Computed values

Formula & Symmetry & Functional & Result \\
\hline
In2Cr2TiS6 & C2/m & r2SCAN & energy above the ground-state hull 58 meV per atom; cohesive energy per atom 4.09 eV atom⁻¹; crystal density 4.09 g/cm^3 \\
Fe5Ni6Rh & Cmmm & r2SCAN & shortest Fe–Ni bond length 2.49 angstrom; shortest Fe–Rh bond length 2.52 angstrom \\
NbB3 & C2/c & r2SCAN & unscreened intraband plasma energy 4.83 eV; lowest principal unscreened plasma frequency 4.16 eV; −ε$_1$/ε$_2$ at 633 nm 0.17; absorptance averaged over the solar spectrum in the opaque limit 38 %; daylight transmittance of a 10 nm film 25 %; hyperbolic spectral bandwidth Δ(ħω) 0.00 eV \\
Y$_3$Pd$_2$Ag & Cmmm, No. 65 & r2SCAN & formation energy per atom -0.7 eV atom⁻¹ \\
CrFe$_2$Rh$_5$ & Pbam, No. 55 & r2SCAN & Cr-site V$_{zz}$ 0.82 ×10²¹ V/m²; η of the EFG at Cr 0.36; Cr NQCC (absolute value) 2.98 MHz; maximum chromium nuclear quadrupole resonance (NQR) frequency 1.52 MHz; Fe-site V$_{zz}$ -0.97 ×10²¹ V/m²; η of the EFG at Fe 0.43 \\
Zn$_2$Cr$_2$O$_7$ & C2/c, No. 15 & r2SCAN+U & Zn-site V$_{zz}$ 3.66 ×10²¹ V/m²; η of the EFG at Zn 0.20; Zn NQCC (absolute value) 10.8 MHz; maximum zinc nuclear quadrupole resonance (NQR) frequency 3.21 MHz; Cr-site V$_{zz}$ -3.13 ×10²¹ V/m²; η of the EFG at Cr 0.98 \\
SmMo$_6$Se$_8$ & R$\bar{3}$, No. 148 & r2SCAN & interband part of Im ε(ω) at a photon energy of 0.5 eV 7.9; interband part of Im ε(ω) at a photon energy of 0.75 eV 4.0; interband part of Im ε(ω) at a photon energy of 1 eV 2.4; interband part of Im ε(ω) at a photon energy of 1.25 eV 3.8; interband part of Im ε(ω) at a photon energy of 1.5 eV 4.7; interband part of Im ε(ω) at a photon energy of 2 eV 12 \\
C$_{14}$H$_{10}$ClN$_3$S & P$\bar{1}$, No. 2 & r2SCAN+rVV10 & K/μ 2.09; longitudinal sound velocity 3.16 km s⁻¹; transverse wave speed c$_T$ 1.71 km s⁻¹; v$_m$ 1.91 km s⁻¹; θ$_{Debye}$ 253 K; minimum lattice contribution to the thermal conductivity 0.73 W m-1 K-1 \\
Hg3Se2Cl2 & I213 & r2SCAN+rVV10 & C$_{11}$ 31.2 GPa; C$_{12}$ 26.1 GPa; C$_{44}$ 10.7 GPa \\
Sc$_3$Ru$_3$Ge$_2$Si & P$\bar{6}$2m, No. 189 & r2SCAN & reflectivity at 450 nm 48 %; reflectivity at 550 nm 49 %; reflectivity at 633 nm 57 %; reflectivity at 650 nm 58 % \\
TaCoRuPt & Pmmm, No. 47 & r2SCAN & atomic volume 14 Å³ per atom \\
UB2C & R-3m & r2SCAN & resistivity–mean free path product along the worst axis 40.1 ×10⁻¹⁶ Ω m²; transport spin polarization P$_t$ -31 % \\
Ca$_2$Zn$_3$GaAl$_4$ & P$\bar{4}$m2, No. 115 & r2SCAN & unscreened intraband plasma energy 5.30 eV; lowest principal unscreened plasma frequency 4.02 eV; energy of the lowest plasmon mode 13.13 eV; absorptance averaged over the solar spectrum in the opaque limit 40 %; daylight transmittance of a 10 nm film 17 %; hyperbolic spectral bandwidth Δ(ħω) 0.00 eV \\
Ca$_2$LaCu & P4mm, No. 99 & r2SCAN & average Bader volume per Ca atom 27.3 Å^3; average Bader volume per La atom 41.4 Å^3; average Bader volume per Cu atom 33.8 Å^3 \\
Cs$_4$Ta$_2$S$_{11}$ & Pca2$_1$, No. 29 & r2SCAN+rVV10 & shortest S–S bond length 2.07 angstrom; shortest Ta–S bond length 2.24 angstrom; shortest Cs–S bond length 3.32 angstrom \\
Sc$_2$CuIn$_8$ & P4/mmm, No. 123 & r2SCAN & bulk modulus B 66 GPa \\
Ta3Cr2Ru & P4/mmm & r2SCAN & shortest Ta–Cr bond length 2.65 angstrom; shortest Ta–Ru bond length 2.73 angstrom \\
CrNi$_{14}$Zn & P4/mmm, No. 123 & r2SCAN & D(E$_F$) 0.97 per eV per atom \\
K$_3$CdMn$_2$F$_9$ & P$\bar{3}$m1, No. 164 & r2SCAN+U & conduction-band effective mass parallel to the ab plane 0.54 m_e; electron effective mass along the c axis 0.58 m_e \\
UPdGa$_5$ & P4/mmm, No. 123 & r2SCAN & average Bader volume per U atom 20.7 Å^3; average Bader volume per Pd atom 19.6 Å^3; average Bader volume per Ga atom 17.7 Å^3 \\
CaScAs & P4/nmm, No. 129 & r2SCAN & ω$_p$ 0.87 eV; rms band velocity at the Fermi level 1.56 ×10⁵ m/s; λ × ρ$_0$ 118 ×10⁻¹⁶ Ω m²; ω$_p$,min 0.78 eV; ħω_p (max) 1.04 eV; product of resistivity and electron mean free path along the most favourable axis 109 ×10⁻¹⁶ Ω m² \\
TiGeSe$_4$ & Cmc2$_1$, No. 36 & r2SCAN+rVV10 & Ge NQCC (absolute value) 59.9 MHz; maximum germanium nuclear quadrupole resonance (NQR) frequency 9.95 MHz \\
Zr$_2$N & P$\bar{3}$m1, No. 164 & r2SCAN & resistivity–mean free path product along the worst axis 16.6 ×10⁻¹⁶ Ω m²; transport spin polarization P$_t$ -2 % \\
LaNiCuSn$_2$ & P4/nmm, No. 129 & r2SCAN & Re ε$_r$ at 633 nm wavelength -4.2; Im(ε) at 633 nm 16 \\
Mg$_{14}$AlSb & Amm2, No. 38 & r2SCAN & resistivity–mean free path product along the worst axis 17.7 ×10⁻¹⁶ Ω m² \\
BiInO$_4$ & P2/c, No. 13 & r2SCAN & average Bader volume per Bi atom 12.8 Å^3; average Bader volume per In atom 11.6 Å^3; average Bader volume per O atom 13.5 Å^3 \\
BaPd$_2$SnP & P4/nmm, No. 129 & r2SCAN & absorption cross section per unit volume of a small sphere in water from 400 to 700 nm 29 μm²/μm³; absorption cross section per unit volume of a small sphere in water from 700 to 1350 nm 6.8 μm²/μm³ \\
NaCu4Sb2 & R-3m & r2SCAN & D(E$_F$) 0.24 per eV per atom \\
ZrTa$_2$Ru$_2$ & Cmcm, No. 63 & r2SCAN & reflectivity at 450 nm 57 %; reflectivity at 550 nm 56 %; reflectivity at 633 nm 55 %; reflectivity at 650 nm 54 % \\
YMg$_6$Cu$_6$ & Immm, No. 71 & r2SCAN & 4d orbital population per Y atom (occupied states) 2.7; centroid of the occupied Y 4d PDOS (E$_F$ = 0) -1.75 eV; 3d orbital population per Cu atom (occupied states) 9.8; centroid of the occupied Cu 3d PDOS (E$_F$ = 0) -3.09 eV \\
KLi$_2$Np$_3$S$_8$ & R3m, No. 160 & r2SCAN+rVV10 shifted to the HSE06 gap & n$_o$(589 nm) 2.69; index of refraction along c at a wavelength of 589 nm 2.41 \\
Fe$_3$NiSi$_4$ & R3, No. 146 & r2SCAN & net magnetization 0.3 μB per atom \\